- diamond (C), N_{C}–V_{C} pair, charge -2, spin 1/2, about Cs symmetry, nucleus: C with 4 C at 1.53 to 1.55 Å, 2.45 Å from the atom with the most spin, mean of 2 alike, the lower in isotropic coupling's size of 2 such: r2SCAN on HSE06 geometries (remark: in a test radical the isotropic part was over 25% off the all-electron value) isotropic ¹³C hyperfine coupling a 23.1 MHz, axial ¹³C hyperfine coupling b (A∥ = a + 2b) 2.72 MHz
- aqueous complexation reaction [Ir(NH3)4(H2O)2]3+ + NH3 = [Ir(NH3)5(H2O)]3+ + H2O: r2SCAN-D4/SMD//B3LYP-D4 with no outer waters (remark: the same calculation in ωB97M-V/SMD missed its lab check; the method's mean absolute error on like measurements is 8.8 log units) log10 of the binding constant at 25 °C 11.9
- gaseous GeCl2Br2⁺, doublet, cation of: dibromodichlorogermane: ωB97X-D3(BJ) Hirshfeld charge on the Ge atom 0.46 e, Hirshfeld charge on each Cl atom 0.03 e, Hirshfeld charge on each Br atom 0.24 e, Hirshfeld spin population on the Ge atom 0.01, Hirshfeld spin population on each Cl atom 0.00, Hirshfeld spin population on each Br atom 0.50
- fluorinated rutile SnO2 (110) facet with 4.7 × 10¹⁴ terminal F/cm² and 4.7 × 10¹⁴ bridging F/cm², after replacement of 1.6 × 10¹⁴ O/cm² by 2 F each, simulation cell with a 1.29 nm² cross-section parallel to the surface: RPBE//r2SCAN+rVV10 (remark: a rebuilt layer, which a real surface needn't reach; sensitive to the slab's thickness) shift of the vacuum level from the unmodified surface (against the potential deep in the slab) -0.38 eV